According to hybrid DFT (HSE06), TaSc$_{2}$Ru$_{3}$ (P4/mmm, no. 123) has an atomic volume of 16.0 Å^3/atom.
At the hybrid DFT (HSE06) level, CaNi2As2 (P-3m1) shows an atomic volume of 17.9 Å^3/atom.
At the DFT (PBEsol) level, Hf2CAl (R3m) shows an atomic volume of 16.3 Å^3/atom.
At the OFR2 level, Sc$_{2}$InS (C2/m, no. 12) shows an atomic volume of 20.5 Å^3/atom.